First-principles data

dangling bond of Si3≡C• type near the SiO2 interface with both polar faces of 4H-SiC (model 2), 0.8 Å into the 4H-SiC from interface 2, the C face, (000-1), of 4H-SiC against SiO2, total charge 0, reaction: C• + H2 → C-H + H
functional: LC-ωPBE
remark: one path at one site in one model; the same calculation in HSE06 missed its lab check
initial-state energy relative to the isolated neutral dangling bond and gas-phase H2: 0.15 eV
E_TS relative to neutral DB + H2(g): 0.64 eV
energy of the reaction-path end point relative to the neutral dangling bond and H2 at infinite separation: 0.02 eV
reaction energy for infinitely separated reactants and products: -0.06 eV

trivalent Si center back-bonded to two Si atoms and one O atom near the Si(001)/HfSiO4 interface, 0.6 Å into the Si from interface 2, the lower (001) face of Si against HfSiO4, total charge 0, reaction: Si• + H2 → Si-H + H
functional: HSE06
remark: one path at one site in one model; the released atom ends up bonded, not free; this method missed its lab check
initial-state energy relative to the isolated neutral dangling bond and gas-phase H2: 0.17 eV
E_TS relative to neutral DB + H2(g): 0.95 eV
energy of the reaction-path end point relative to the neutral dangling bond and H2 at infinite separation: -0.23 eV
reaction energy for infinitely separated reactants and products: 1.04 eV

three-Ga-backed N dangling-bond trap near Si3N4 on polar-face GaN, 1.0 Å into the GaN from interface 2, the N face, (000-1), of GaN against Si3N4, total charge 0, reaction: among the atoms of N• + H2, a step that breaks N-Si and forms N-H and Si-N
functional: HSE06
remark: one path at one site in one model; the dangling bond's spin starts on another atom; not checked against measurements
initial-state energy relative to the isolated neutral dangling bond and gas-phase H2: -0.40 eV
reaction energy for infinitely separated reactants and products: 0.25 eV

Si dangling bond (backed by two Si and one O) near the interface of SiO2 on Si(001) under 1.5% biaxial tension, 0.7 Å into the Si from interface 2, total charge 0, reaction: Si• + H2 → Si-H + H
functional: RPBE
remark: one path at one site in one model; the released atom ends up bonded, not free; the same calculation in HSE06 missed its lab check
initial-state energy relative to the isolated neutral dangling bond and gas-phase H2: 0.82 eV
E_TS relative to neutral DB + H2(g): 1.23 eV
energy of the reaction-path end point relative to the neutral dangling bond and H2 at infinite separation: 0.76 eV
reaction energy for infinitely separated reactants and products: 1.41 eV

three-N-backed Al dangling-bond trap near Si3N4 on polar-face Al0.25Ga0.75N, 0.7 Å into the Al0.25Ga0.75N from interface 1, the metal face, (0001), of Al0.25Ga0.75N against Si3N4, total charge 0, reaction: Al• + H2 → Al-H + H
functional: RPBE
remark: one path at one site in one model; the H2 is bound to the site; the released atom ends up bonded, not free; not checked against measurements
initial-state energy relative to the isolated neutral dangling bond and gas-phase H2: 0.92 eV
E_TS relative to neutral DB + H2(g): 1.50 eV
energy of the reaction-path end point relative to the neutral dangling bond and H2 at infinite separation: 0.23 eV
reaction energy for infinitely separated reactants and products: 1.24 eV

a Ge dangling bond (backed by two Si and one Ge) near the interface of SiO2 on relaxed Si0.75Ge0.25(001), 1.4 Å into the Si0.75Ge0.25 from interface 1, total charge 0, reaction: Ge• + H2 → Ge-H + H
functional: r2SCAN+rVV10
remark: one path at one site in one model; the released atom ends up bonded, not free; the reactants have a lower arrangement; the same calculation in HSE06 missed its lab check
initial-state energy relative to the isolated neutral dangling bond and gas-phase H2: 0.17 eV